Simulation summary

| formula | space group | system | method | calculated minimum direct energy gap [eV] |
|---|---|---|---|---|
| palladium(IV) fluoride (PdF4) | Fdd2, no. 43 | (001) plane strained biaxially by +0.8% | HSE06 hybrid DFT | 2.968 |
| BaAu2SnTe4 | I222 | - | r2SCAN meta-GGA | 0.358 |
| Y4S4TeSe | C2/m | - | HISS+SOC | 3.130 |
| BaSrMgMoO6 | F-43m, no. 216 | - | DD-r²SCANH | 4.282 |
| LuTiNO2 | I212121, no. 24 | at the lattice parameters of LaTiNO2 | r²SCAN+rVV10 | 1.921 |
| SrCoO6Br | P312, no. 149 | +1% axial strain along [0001] at fixed cross-section | HSE06 hybrid DFT | 3.102 |
| GaAl2PAs2 | I-4m2, no. 119 | - | r2SCAN meta-GGA | 1.818 |
| cadmium orthosilicate (Cd2SiO4) | P-3m1, no. 164 | - | SOGGA | 1.268 |